| formula | space group | theory | result |
|---|---|---|---|
| rhombohedral La3Cu2Ga7 | R-3m | r2SCAN | shortest Cu–Ga distance 2.52 Å; shortest Ga–Ga distance 2.70 Å; shortest La–Cu distance 3.23 Å; shortest La–Ga distance 3.27 Å |
| tetragonal SrAuZn3 | I4mm | r2SCAN | shear modulus μ 16.4 GPa; Young's modulus 45.4 GPa; Poisson's ratio 0.38; density 7.75 g/cc; B 63.7 GPa; universal elastic anisotropy index 1.3 |
| monoclinic K2PuI4Br2 | C2/m | r2SCAN+rVV10 | E_form -1.5 eV per atom |
| monoclinic Sr3CoSb2O9 | C2/m | r2SCAN+U | pressure derivative of the band gap 14.9 meV/GPa; calculated change in band gap per unit volumetric strain -2.19 eV; calculated direct-gap volume deformation potential aV -2.17 eV; logarithmic derivative of the magnetic moment with respect to volume 0.02; B 147 GPa |
| tetragonal Ca2Pt4AgGe3 | P-4m2 | r2SCAN | small-sphere absorption in water over the 400–700 nm range 25 μm²/μm³; small-sphere absorption in water over the 700–1350 nm range 6.3 μm²/μm³ |
| SrIn2SnCl6 | R3 | r2SCAN+rVV10 | volume 29 Å³ per atom |
| Ra2UTiO6 | I4/mmm | r2SCAN+U shifted to the HSE06 gap | RI (long-wavelength limit) 2.15; optical dielectric constant 4.64; n at 589 nm 2.29; birefringence Δn at long wavelengths 0.077; optical birefringence at 589 nm 0.205; threshold energy for direct absorption of 1 per micrometer 2.31 eV |
| LiNbO3 | Pnma | r2SCAN + spin-orbit coupling | spin splitting of the valence band 0.00 meV; valence-band spin-splitting coefficient α 0.00 eV Å; spin-orbit-induced spin splitting in the conduction band 0.00 meV; k-linear conduction-band spin-splitting coefficient 0.00 eV Å |